Simulation summary

monoclinic PbGe₃Te₄ (Pm); r2SCAN meta-GGA; atomic volume 30.7 Å3/atom
hexagonal MnFe₆Ge₆ (P6/mmm); SOGGA (remark: doubtful: it includes the strain energy of another functional's geometry); E_f -0.20 eV/atom
hexagonal chromium titanium aluminum carbide (TiCr₂AlC₂) (P6₃/mmc); PET-OMat-S (machine-learned potential); lowest ω_opt(Γ) (< 0 if imaginary) 74.22 cm⁻¹
trigonal HfMn₃Zn₈ (P3m1); MACE-MPA-0 (machine-learned potential); bulk modulus B 84 GPa
Ba3Mg3In2Ga (P-62m), +3% biaxial strain in the (11-20) plane; r2SCAN+SOC; calculated band-gap energy 0.00 eV
orthorhombic ordered Cs₂SrCl₂I₀.₅Br₁.₅ (Amm2); MACE-MPA-0 (machine-learned potential); atomic volume 43.4 Å3/atom
monoclinic Y₂Ge₃Si₂ (C2/m); r2SCAN meta-GGA; electronic DOS in a window of about ±0.2 eV centered on the Fermi energy 0.238 states/eV per atom; polycrystalline shear modulus in the Voigt-Reuss-Hill approximation 37.35 GPa; VRH Young's modulus 95.12 GPa; νH 0.273; longitudinal acoustic velocity (polycrystalline average) 4.749 km/s; aggregate shear-wave velocity VS 2.653 km/s
cubic LiNbRuPb (F4̄3m); HSE06 hybrid DFT; E_f -0.25 eV/atom
orthorhombic ordered BaHf₀.₅Zr₀.₅F₆ (C222), +1.5% biaxial strain parallel to (100), zero out-of-plane strain; DFT (PBEsol) (remark: doubtful: two programs disagree under PBEsol); energy relative to the unstrained structure 2.942 meV/atom
tetragonal Ti₄MnMoNi₂ (P4/mmm); OFR2; electronic DOS in a window of about ±0.2 eV centered on the Fermi energy 0.731 states/eV per atom
hexagonal molybdenum monocarbide (MoC) (P6̄m2), same cell size and shape as VC; HSE06 hybrid DFT; bulk modulus B 600 GPa
Co4Pt (I4/m), spins 120° spiral; vdW-DF-cx; magnetic moment 0.00 μ_B/atom